First-principles data

r²SCAN with semicore states run on amorphous Ga-Zn oxide (Ga:Zn = 5:1), Ga atom (bonded to 4 O at 1.81 to 1.88 Å) (the highest in coupling of 4 such), defect-free, quenched sample 6 (remark: such values missed their lab check; a learned potential made the glass) finished: ⁷¹Ga quadrupolar coupling constant C_Q = 27.0 MHz
PBEsol on HSE06 geometries run on h-BN (P6_3/mmc), Mg_B–Si_B center, at the measured lattice, charge +1, spin 1/2, about C1 symmetry, nucleus: Si with 4 N at 1.63 to 1.99 Å, part of the defect, 4.05 Å from the atom with the most spin finished: net spin within the atom's Voronoi cell = 0.013 electrons
LAK on r²SCAN geometries run on InGaZnO4 in a low-density amorphous state at 5.53 g/cm³, H atom (neighbours Zn at 1.82 Å (which has 3 O), In at 1.85 Å (4 O); nearest O at 2.33 and 2.58 Å) at an O vacancy holding one H (charge 0; as H on metal; the missing O was bonded to 2 In and 1 Ga; nearest metals In at 1.7 Å, In at 2.1 Å, Ga at 2.9 Å, Zn at 3.0 Å and Ga at 3.1 Å) (remark: a learned potential made the glass; it may ionize in a larger cell; this form is never the stable one in HSE06) finished: s-orbital spin population in the atom's PAW sphere = 0.042 electrons
ωB97X-D3(BJ) run on transition state of the gas-phase protolysis Cu(hfac)(cod) + HI → Cu(cod)I + Hhfac, singlet path; Hhfac: hexafluoroacetylacetone (enol), cod: 1,5-cyclooctadiene, hfac: hexafluoroacetylacetonate finished: r(H–O) for the bond being formed = 1.71 angstrom, H–O Mayer bond order (forming bond) = 0.06
PBEsol ΔSCF on r²SCAN+rVV10 geometries run on amorphous Ta2O5 bearing 4.7 OH groups per square nanometer, Al atom (in C4H10Al; bonded to 2 C, and to 2 O of the surface) of the adsorbed product of the step O-H* + AlEt3 → O-AlEt2* + C2H6, adsorbate coverage of 0.79 per nm² (remark: not checked against measurements; one small patch, and a learned potential made the glass; the surface is metastable, as it has a lower form; the product may have lower forms) finished: Al 2p3/2 core-level shift relative to Al bonded to 3 C in gas-phase AlEt3 = -1.95 eV
r²SCAN run on polar orthorhombic (Pca21) HfO2 with Ce on 12.5% of the cation sites, (001)-oriented film at -2% epitaxial strain, biaxial, one Hf28Ce4O64 special quasirandom structure, uniform switching in which polar layers become spacers and vice versa (remark: the same calculation in r2SCAN+rVV10 missed its lab check; real films switch at far lower fields) finished: intrinsic coercive field from the maximum slope of the switching path, forward = 15.1 MV/cm, intrinsic switching field from the maximum slope of the energy path, backward = 13.7 MV/cm
r²SCAN run on amorphous In-Ga-Zn oxide (In:Ga:Zn = 5:1:6), Zn atom (bonded to 4 O; 3.89 Å from the defect) at an O vacancy holding one H (charge -1; as H on metal; the missing O was bonded to 2 In and 1 Ga; nearest metals Ga at 1.6 Å, In at 1.7 Å, In at 2.4 Å, Zn at 3.3 Å and Zn at 3.7 Å) (remark: not checked against measurements; a learned potential made the glass; it may ionize in a larger cell; metals trap two of the electrons, and in HSE06 such forms are almost never as stable as charge +1; without the cell's charged background, about 0.2 eV higher per unit of positive charge; with the core hole its sign may differ) finished: initial-state Zn 1s core-level shift (CLS) from the mean Zn binding energy in the defect-free film = -0.14 eV, initial-state Zn 1s core-level shift (CLS) from the same atom's binding energy in the pristine structure = -0.10 eV
r²SCAN run on amorphous In-Ga oxide (In:Ga = 1:1), O atom (bonded to 1 In and 2 Ga; to 3 Ga without the defect; 1.51 Å from the defect) at an O vacancy (charge +2; the missing O was bonded to 1 In and 2 Ga; nearest metals Ga at 1.8 Å, In at 1.9 Å, Ga at 2.9 Å, Ga at 3.2 Å and In at 3.7 Å) (remark: such values missed their lab check; a learned potential made the glass) finished: ¹⁷O quadrupolar coupling constant C_Q = 5.24 MHz, electric field gradient asymmetry parameter = 0.43
HSE run on polar orthorhombic (Pca21) Hf0.25Zr0.75O2 with Mg on 3.12% of the cation sites and compensating vacancies on 1.56% of the O sites, stress-free, one quasi-random Zr24Hf7MgO63 cell (remark: not checked against measurements) finished: one third of the trace of the optical dielectric tensor = 4.55
LAK on r²SCAN geometries run on amorphous Ga-Zn oxide (Ga:Zn = 1:2), O atom (bonded to 3 Zn; 3.46 Å from the defect) at an O vacancy (charge +2; the missing O was bonded to 1 Ga and 3 Zn; nearest metals Zn at 2.3 Å, Zn at 2.8 Å, Zn at 3.3 Å, Zn at 3.3 Å and Zn at 3.6 Å) (remark: such values missed their lab check; a learned potential made the glass; includes a lasting rearrangement of the glass) finished: ¹⁷O quadrupolar coupling constant C_Q = 4.58 MHz
PBEsol ΔSCF on r²SCAN+rVV10 geometries run on hydroxylated wurtzite ZnO(0001), with 5.6 bridging OH per nm², C atom (in C7H19N2Sn; bonded to 3 H and C; one of 2 alike) of the adsorbed product of the step O-H* + Sn(iPr)(NMe2)3 → O-Sn(iPr)(NMe2)2* + HNMe2, coverage 0.92 per nm² (remark: not checked against measurements; the slab has an unscreened polarization field; the product may have lower forms) finished: core-level C 1s binding-energy shift (relative to C bonded to 3 H and C in gaseous Sn(iPr)(NMe2)3) = -1.57 eV
HISS run on gallium dangling bond back-bonded to three nitrogen atoms near the interface of SiO2 on polar GaN faces, 0.7 Å into the GaN from interface 1, the Ga face, (0001), of GaN against SiO2, total charge +1, reaction: Ga-H + H on an anion → bare Ga + H2 (remark: one path at one site in one model; an end point may not be fully relaxed; r2SCAN's zero-point terms may not suit the hybrids; not checked against measurements) finished: transition state energy (ETS) with respect to the isolated neutral DB, gaseous H2 and a hole at the GaN valence band edge = -3.55 eV
rev-vdW-DF2 run on pristine GaN(10-10), ordered monolayer of the thiol C7H8S (R-SH → RS* + H*, R = benzyl, H* on a surface anion), surface density 3.04 molecules per nm², 1 in each cell finished: average number of bonds formed with the substrate = 2 per molecule, average S–Ga bond length (molecule–surface) = 2.50 angstrom
HSE06 ΔSCF on r²SCAN+rVV10 geometries run on bare Si(100), with buckled dimers (p(2×2)), C atom (bonded to 3 H and C; one of 9 alike) of intact adsorbed Ta(NtBu)(NEt2)3, coverage 0.42 per nm² (remark: not checked against measurements; at best metastable, as a reacted form is lower) finished: core-level C 1s binding-energy shift (relative to C bonded to 3 H and C in gaseous Ta(NtBu)(NEt2)3, a mean over 9 such atoms) = 0.30 eV
PBE0-D3(BJ)//ωB97X-D3(BJ) run on pre-reaction complex of the gas-phase oxidative addition IrCl3 + CH3OH → IrH(CH3O)Cl3, S = 1 (remark: not checked against measurements; strong spin-orbit coupling is left out) finished: H_rel (298 K, separated reactants as zero) = -118.1 kJ/mol
r²SCAN+rVV10 run on a-SiO2 with a free-OH surface coverage of 1.4 groups/nm², etch step (*O)2Si(OH)2 + H2O(g) → (*O)Si(OH)3 + *OH (H2O breaking the Si-O back bond; once the site has reacted with 1 H2O), Si site, reactant r(Si-O) = 1.61, 1.62, 1.63, 1.63 Å, rupture of the 1.63 Å bond, A_cell = 1.45 nm² (remark: one patch of a glass that a learned potential made; one site of one small amorphous model; the surface is metastable, as it has a lower form) finished: Si-O distance at the transition state (a bond that the reaction forms) = 1.77 Å, O-H distance at the transition state (a bond that the reaction forms) = 1.34 Å, scissile O–H bond length in the transition structure = 1.09 angstrom, scissile Si–O bond length in the transition structure = 2.12 angstrom, lower bound on the imaginary frequency of the transition state = 544 cm⁻¹
optB86b-vdW run on a 4-layer stack of InSe in AbbA CaaC AccA CbbC stacking, sites lettered from the bottom, anions in capitals (remark: not checked against measurements; sensitive to the choice of valence shells) finished: interlayer binding energy per van der Waals gap = 18.72 meV/Å²
HSE run on interstitial H near the interfaces of HfO2 on an interfacial SiO2 layer on Si(110), 1.2 Å into the Si from interface 1, the upper (110) face of Si against SiO2, bonded to 1 O at charge +1, bonded to 1 Si at charge -1 (remark: one site in one model; a metastable level; its depth differs with its charge; this method missed its lab check) finished: Fermi energy relative to the Si VBM at which charge states +1 and 0 are equally stable = 1.03 eV, separation of the Si conduction-band bottom from the +1/0 charge-state transition level, E_CBM − ε = 0.10 eV, (+1/0) charge transition level above the VBM of amorphous SiO2 = 4.57 eV, E_CBM(a-SiO2) − ε(+1/0) = 2.91 eV, (+1/0) charge transition level above the VBM of amorphous HfO2 = 3.88 eV, E_CBM(a-HfO2) − ε(+1/0) = 1.67 eV
ωB97X-D3(BJ) run on gas-phase reaction TiCl4 + Si(CH3)(OSiH3)3 → Ti(CH3)Cl3 + SiCl(OSiH3)3, second reactant: a molecular model of a methyl; surface modeled: a low-k organosilicate finished: ΔS_rxn at 298 K and 1 bar = 31.6 J/(mol K)
ωB97X-D3(BJ) run on RuCl4···CH3CH(CH3)OH reactant complex on the gas-phase protonolysis pathway to Ru(CH3CH(CH3)O)Cl3 + HCl, S = 0 (remark: a ground state's spin is unsure) finished: molar entropy at 298 K and 1 bar referenced to the isolated reactants = -166.2 J/(mol K)
r²SCAN run on amorphous In-Ga oxide (In:Ga = 1:5), O atom (bonded to 1 In and 2 Ga; to 2 In and 1 Ga without the defect; 2.33 Å from the defect) at interstitial H (charge -1; as a hydroxyl; nearest metals Ga at 2.2 Å, In at 2.6 Å, Ga at 2.8 Å, Ga at 2.8 Å and Ga at 3.1 Å) (remark: such values missed their lab check; a learned potential made the glass; metals trap two of the electrons, and in HSE06 such forms are almost never as stable as charge +1; includes a lasting rearrangement of the glass) finished: ¹⁷O quadrupolar coupling constant C_Q = 3.89 MHz, electric field gradient asymmetry parameter = 0.89
DD-r²SCAN run on hexagonal La2O3 (P-3m1), C_La defect, total magnetic moment 3 μB for q = +4 and 2 μB for q = +3, metastable configuration at q = +3 (remark: it has rearranged away from the named sites; the same atoms are lower as another defect; the spin is unsure; the host also self-traps holes; from an extrapolated curve; such barriers missed their lab check, and real ones can be far lower) finished: classical barrier for hole capture at charge state +3 (configuration-coordinate diagram) = 0.01 eV, Marcus barrier for hole capture in charge state +3 = 0.02 eV
RPBE ΔSCF on r²SCAN+rVV10 geometries run on clean (111) surface of copper, I atom (bonded to 3 Cu of the surface; one of 3 alike) of reacted SbI3 (split into Sb (on Cu) and 3 × I (on Cu)), adsorbate coverage of 1.14 per nm² (remark: not checked against measurements; other products may be lower) finished: I 3d5/2 binding energy shift relative to I bonded to Sb in gas-phase SbI3 (work function of the adsorbate-free surface added) = -2.02 eV
ωB97M-V/C-PCM//B3LYP-D4 run on the aqueous cleavage of the Si-O bond of SiF3-OSi(NH2)3 (a cluster model of silicon oxynitride) by HF, 3 further explicit waters, etchant at 1 mol/L, associative path (remark: this method missed its lab check) finished: log10 of the pseudo-first-order Eyring rate constant per bond in s⁻¹ at 25 °C and 1 mol/L etchant = 6.5